1. CSi, interstitial boron (Bᵢ) diffusion, 3C, q=+3: CCSD(T) embedded in RPA+ (remark: this method missed its lab check) barrier to long-range migration in 3D 3.07 eV
2. terbium cobalt telluride (Tb₆CoTe₂) [Pmc2₁], (0 0 1) surface plane, top layer half a plane of Tb, then Tb and Tb: r2SCAN+rVV10 WF 3.20 eV
3. silver magnesium tin sulfide (Ag₂MgSnS₄) [P-42m], magnesium-site aluminum, growth conditions most conducive to defect formation: r2SCAN with HSE06 band edges (remark: further charges may be stable) defect formation energy E^f for a mid-gap Fermi level 0.36 eV
4. P₂S₆SbTl [P2₁], small electron polaron: r2SCAN+rVV10 energy gain of the trapped state over the delocalized state 0.40 eV, level depth from the CBM (E_CBM − E) 1.17 eV, lattice deformation energy 0.77 eV, hopping barrier 0.19 eV
5. silver iridium bromide (Ag₃IrBr₈) [R-3m]: r2SCAN+rVV10 exfoliation energy per unit area 15.3 meV/Å^2, E_exf 70 meV per atom, monolayer density of states at the Fermi level 0.87 per eV per atom, single-layer work function Φ 6.38 eV, net magnetisation M of the isolated layer 1.02 μB per formula unit
6. monoclinic HfO2 [P21/c], Zr on Hf's site next to interstitial Li: DFT-HSE06 binding energy of the complex (Fermi level at the host's own trapped hole's level, energy cost of separating the pair) 0.01 eV, binding energy of the complex (EF at midgap, energy cost of separating the pair) 0.01 eV
7. B₄Gd₂O₉(1 0 0) surface [P-1], top layer O, then half a plane of B, O, Gd, O and 3 O: DFT-r2SCAN specific surface energy 0.89 J/m²
8. Zr₀.₇₅Hf₀.₂₅CuSi₂ [P4/nmm], substitutionally disordered alloy: DFT-r2SCAN enthalpy of formation -0.52 eV per atom
9. yttrium cobalt indium germanide (Y₄Co₂InGe₄) [C2/m], (1 0 0) surface plane, top layer half a plane of In, then Ge: DFT-r2SCAN specific surface energy 1.19 J/m²
10. EuRhGe3 [I4mm], (100) surface, ending in EuRhGe3 over EuRhGe3: DFT-r2SCAN perpendicular relaxation of the outermost rhodium atoms away from the slab's central plane -0.09 angstrom, perpendicular relaxation of the outermost europium atoms away from the slab's central plane -0.15 angstrom
11. F₂FeN(1 0 0) surface [C2/m], top layer 2 F, then 2 Fe, from the bulk band edges: DFT-HSE06 EA 2.61 eV
12. Sc₄In₃Al intermetallic [P4/mmm], (1 0 4) surface plane, top layer Sc₄In₃Al, then Sc₄In₃Al: DFT-r2SCAN direction-averaged surface stress (tensile positive) 1.3 N/m